DFT results

formula & case & functional & remark & result \\
\hline
180° wall between polar domains on the (10$\bar{1}$0) plane of wurtzite Ga$_{0.917}$La$_{0.083}$N & zigzag IDB*, single disorder realization, 216 sites & r²SCAN+rVV10 & - & a-axis length of the single-domain crystal 3.244 Å; single-domain lattice constant c 5.263 Å \\
layered hexagonal (held flat) GaN with B on 16.7% of the cation sites & clamped to the wurtzite phase's (0001) plane at +1% biaxial strain, one quasi-random Ga40B8N48 cell & r²SCAN & not checked against measurements & lattice constant a 3.107 Å; lattice parameter c 5.303 Å \\
ZrO$_2$ in the polar orthorhombic Pca2_1 structure with Y replacing 3.12% and Ga replacing 3.12% of the cations, charge-balanced by vacancies on 1.56% of the O sites & fully relaxed, single Zr$_{30}$YGaO$_{63}$ SQS & GGA-PBEsol & not checked against measurements & lattice constant a 5.249 Å; unit-cell parameter b 5.057 Å; lattice parameter c 5.083 Å \\
Hf-substituted rutile TiO$_2$ (1 Hf_Ti per 8-f.u. cell) & monoclinic Cm structure, (110) film constrained to the MoO$_2$ lattice, directions refer to the ideal rutile cell, taking a ≤ b & GGA-PBEsol & not checked against measurements; for one orientation of the dopants & a 4.781 Å; b lattice parameter 4.781 Å; c 2.773 Å; V/Z 31.68 Å3; maximum deviation from 90° of the angles between lattice vectors 2.2 ° \\